{"formula": "Sr3Mn2TaO9", "sg": "P-3m1", "xc": "r2SCAN+U", "shortest Mn–O bond length [Å]": 1.93, "shortest Ta–O bond length [Å]": 1.97, "shortest Sr–O bond length [Å]": 2.70}
{"formula": "CuPdSe", "sg": "C2/m, monoclinic", "xc": "DFT-r2SCAN", "shortest Cu–Se bond length [Å]": 2.38, "shortest Pd–Se bond length [Å]": 2.59}
{"formula": "Nb3Mo2Rh", "sg": "P4/mmm", "xc": "DFT-r2SCAN", "formation energy per atom [eV per atom]": -0.23}
{"formula": "La3IrIn", "sg": "P2_1/m, monoclinic", "xc": "DFT-r2SCAN", "optical absorption per unit volume of a small spherical particle in water between 400 and 700 nm [μm²/μm³]": 18, "optical absorption per unit volume of a small spherical particle in water between 700 and 1350 nm [μm²/μm³]": 5.2}
{"formula": "ordered K1.5Na0.5TcO4", "sg": "C2/m, monoclinic", "xc": "DFT-r2SCAN", "theoretical min. direct gap [eV]": 0.15}
{"formula": "TlBaPSe4", "sg": "P2_1/m, monoclinic", "xc": "r2SCAN+rVV10", "formation energy per atom [eV per atom]": -0.96}
{"formula": "Ti3CrIr2", "sg": "Cmmm", "xc": "DFT-r2SCAN", "formation energy per atom [eV per atom]": -0.73}
{"formula": "Fr2GeOS2", "sg": "C2/m", "xc": "r2SCAN+rVV10", "per-atom electron population of the occupied Ge(4s) states": 0.9, "mean energy of the filled germanium 4s states measured from the valence band edge [eV]": -8.63, "per-atom electron population of the occupied Ge(4p) states": 1.5, "mean energy of the filled germanium 4p states measured from the valence band edge [eV]": -4.79, "per-atom electron population of the occupied O(2p) states": 5.0, "mean energy of the filled oxygen 2p states measured from the valence band edge [eV]": -3.06}
{"formula": "CuAlI2Br2", "sg": "C2, monoclinic", "xc": "r2SCAN+rVV10", "electric field gradient Vzz at Cu [×10²¹ V/m²]": 1.00, "asymmetry parameter of the electric field gradient at Cu": 0.59, "Cu quadrupolar coupling magnitude [MHz]": 5.32, "Cu NQR frequency ν_NQR (highest line) [MHz]": 2.81, "electric field gradient Vzz at Al [×10²¹ V/m²]": -0.25, "asymmetry parameter of the electric field gradient at Al": 0.78}
{"formula": "ScZrAg6", "sg": "Pmm2", "xc": "DFT-r2SCAN", "remark": "metallic, and in good metals electrons carry most of the heat", "B/G": 2.86, "longitudinal acoustic velocity [km s⁻¹]": 4.22, "transverse wave speed cT [km s⁻¹]": 2.06, "average acoustic velocity [km s⁻¹]": 2.32, "Debye temperature TD [K]": 262, "κph,min [W/(m K)]": 0.67}
{"formula": "Ba2GeSe2S2", "sg": "P2_1/m, monoclinic", "xc": "r2SCAN+rVV10 shifted to the HSE06 gap", "index of refraction at 589 nm approximately perpendicular to the bc-plane": 2.40, "refractive index (589 nm, 5° from c)": 2.42, "n (E ∥ b, λ = 589 nm)": 2.54}
{"formula": "Ba2S3", "sg": "Cm", "xc": "r2SCAN+rVV10", "S–S nearest-neighbor distance [Å]": 2.12, "shortest Ba–S bond length [Å]": 3.11}
{"formula": "CaLa2CoSn", "sg": "P4/mmm, tetragonal", "xc": "DFT-r2SCAN", "La quadrupolar coupling magnitude [MHz]": 105, "La NQR frequency ν_NQR (highest line) [MHz]": 22.1, "electric field gradient Vzz at Co [×10²¹ V/m²]": -8.29, "asymmetry parameter of the electric field gradient at Co": 0.00, "Co quadrupolar coupling magnitude [MHz]": 84.1, "Co NQR frequency ν_NQR (highest line) [MHz]": 18.0}
{"formula": "Rb4Ce3PrS8", "sg": "R-3m, rhombohedral", "xc": "r2SCAN+rVV10", "average Bader volume of Rb [Å³]": 28.2, "average Bader volume of Ce [Å³]": 20.8, "average Bader volume of Pr [Å³]": 20.2, "average Bader volume of S [Å³]": 34.8}
{"formula": "ScW3B4", "sg": "Pmm2", "xc": "DFT-r2SCAN", "electric field gradient Vzz at Sc [×10²¹ V/m²]": -0.19, "asymmetry parameter of the electric field gradient at Sc": 0.34, "Sc quadrupolar coupling magnitude [MHz]": 0.991, "Sc NQR frequency ν_NQR (highest line) [MHz]": 0.210}
{"formula": "FeRu4Ga3", "sg": "I4/mmm, tetragonal", "xc": "DFT-r2SCAN", "magnetization M [Bohr magnetons per atom]": 0.00}
{"formula": "Li4Y3NpTe8", "sg": "R-3m", "xc": "r2SCAN+rVV10", "Bader partial charge averaged over Li sites [e]": 0.91, "Bader partial charge averaged over Y sites [e]": 1.86, "Bader partial charge averaged over Np sites [e]": 1.66, "Bader partial charge averaged over Te sites [e]": -1.36}
{"formula": "kremersite ((NH4)2FeCl5·H2O)", "xc": "r2SCAN+U+rVV10", "formation energy per atom [eV per atom]": -0.85}
{"formula": "C18H14AuCl2PS", "sg": "P-1", "xc": "r2SCAN+rVV10", "Bader partial charge averaged over Au sites [e]": 0.61, "Bader partial charge averaged over C sites [e]": -0.15, "Bader partial charge averaged over P sites [e]": 2.56, "Bader partial charge averaged over H sites [e]": 0.08, "Bader partial charge averaged over S sites [e]": -0.56, "Bader partial charge averaged over Cl sites [e]": -0.52}
{"formula": "Rb3AgCd2F9", "sg": "P-3m1", "xc": "DFT-r2SCAN", "formation energy per atom [eV per atom]": -2.47}
{"formula": "FrTl4Cl5", "sg": "Immm, orthorhombic", "xc": "r2SCAN+rVV10", "effective mass of electrons [m_0]": 0.50}
{"formula": "AgScTe2", "sg": "P-4m2, tetragonal", "xc": "r2SCAN+rVV10 shifted to the HSE06 gap", "n(0)": 2.72, "optical dielectric constant": 7.38, "index of refraction at 589 nm": 3.11, "optical birefringence (λ → ∞)": 0.176, "birefringence at 589 nm": 0.282, "absorption threshold for vertical transitions at α = 1 μm⁻¹ [eV]": 2.56}
{"formula": "BaZnB2O5", "sg": "C2, monoclinic", "xc": "DFT-r2SCAN", "hole effective mass mh* at 3° to the [10−1] axis [m_0]": 2.3, "mh* (∥ b) [m_0]": 2.7, "hole effective mass mh* at 20° to the [101] axis [m_0]": 23}
{"formula": "Y3Co2In", "sg": "P4/mmm, tetragonal", "xc": "DFT-r2SCAN", "per-atom electron population of the occupied Y(4d) states": 2.2, "EF-referenced center of mass of the occupied Y 4d partial DOS [eV]": -1.75, "per-atom electron population of the occupied Co(3d) states": 7.8, "EF-referenced center of mass of the occupied Co 3d partial DOS [eV]": -1.83, "per-atom electron population of the occupied In(5s) states": 1.2, "EF-referenced center of mass of the occupied In 5s partial DOS [eV]": -5.74}
{"formula": "C10H14Cl4", "sg": "P2_1, monoclinic", "xc": "r2SCAN+rVV10", "per-atom electron population of the occupied C(2p) states": 3.1, "per-atom electron population of the occupied H(1s) states": 0.7, "mean energy of the filled hydrogen 1s states measured from the valence band edge [eV]": -4.89, "per-atom electron population of the occupied Cl(3p) states": 5.2, "mean energy of the filled chlorine 3p states measured from the valence band edge [eV]": -2.13}
{"formula": "CoC8O4F4·4H2O", "sg": "P-1", "xc": "r2SCAN+U+rVV10", "per-atom electron population of the occupied Co(3d) states": 7.2, "mean energy of the filled cobalt 3d states measured from the valence band edge [eV]": -1.98, "per-atom electron population of the occupied H(1s) states": 0.4, "mean energy of the filled hydrogen 1s states measured from the valence band edge [eV]": -7.72, "per-atom electron population of the occupied C(2p) states": 2.1, "mean energy of the filled carbon 2p states measured from the valence band edge [eV]": -5.71}
{"formula": "GaCl2", "sg": "Pnna, orthorhombic", "xc": "r2SCAN+rVV10", "per-atom electron population of the occupied Ga(4s) states": 1.4, "mean energy of the filled gallium 4s states measured from the valence band edge [eV]": -3.41, "per-atom electron population of the occupied Ga(4p) states": 1.1, "per-atom electron population of the occupied Cl(3p) states": 5.4, "mean energy of the filled chlorine 3p states measured from the valence band edge [eV]": -2.27}
{"formula": "Ho3SbO3", "sg": "C2/m, monoclinic", "xc": "DFT-r2SCAN", "per-atom electron population of the occupied Ho(5d) states": 1.5, "mean energy of the filled holmium 5d states measured from the valence band edge [eV]": -5.24, "per-atom electron population of the occupied Sb(5s) states": 1.5, "mean energy of the filled antimony 5s states measured from the valence band edge [eV]": -9.60, "per-atom electron population of the occupied Sb(5p) states": 4.0, "mean energy of the filled antimony 5p states measured from the valence band edge [eV]": -2.55}
{"formula": "Mn2Au8Al", "sg": "C2/m", "xc": "DFT-r2SCAN", "electric field gradient Vzz at Mn [×10²¹ V/m²]": 0.73, "asymmetry parameter of the electric field gradient at Mn": 0.66, "Mn quadrupolar coupling magnitude [MHz]": 5.85, "Mn NQR frequency ν_NQR (highest line) [MHz]": 1.64, "electric field gradient Vzz at Al [×10²¹ V/m²]": -0.70, "asymmetry parameter of the electric field gradient at Al": 0.90}
{"formula": "Y3Co2", "sg": "Pnnm, orthorhombic", "xc": "DFT-r2SCAN", "formation energy per atom [eV per atom]": -0.04}
{"formula": "AgMn3Sn2S8", "sg": "R3m, rhombohedral", "xc": "DFT-r2SCAN", "Ag 4d projected DOS at the Fermi level (states/eV per Ag atom)": 0.19, "Mn 3d projected DOS at the Fermi level (states/eV per Mn atom)": 0.48, "Sn 5s projected DOS at the Fermi level (states/eV per Sn atom)": 0.094, "Sn 5p projected DOS at the Fermi level (states/eV per Sn atom)": 0.057, "S 3p projected DOS at the Fermi level (states/eV per S atom)": 0.38}
{"formula": "Rb2PbCeSe4", "sg": "P2/m, monoclinic", "xc": "r2SCAN with spin–orbit coupling", "spin-splitting energy ΔE (VB) [meV]": 0.00, "valence-band linear Rashba/Dresselhaus spin-splitting coefficient [eV Å]": 0.00, "spin-orbit-induced spin splitting in the conduction band [meV]": 0.00, "linear spin-splitting coefficient of the conduction band [eV Å]": 0.00}